First-principles data

With DFT-PBEsol, we obtain for Al6P5N (P31m) (+1.2% biaxial strain in the (0001) plane) a lowest zone-center optical phonon frequency (negative if imaginary) of 110.7 cm⁻¹, a one-third of the trace of the high-frequency dielectric tensor of 8.506 and a static refractive index n(0) averaged over directions of 2.916.
With SevenNet-0 (machine-learned potential), we obtain for TiHfSiGe (Pm, no. 6) a lowest zone-center optical phonon frequency (negative if imaginary) of 89.30 cm⁻¹.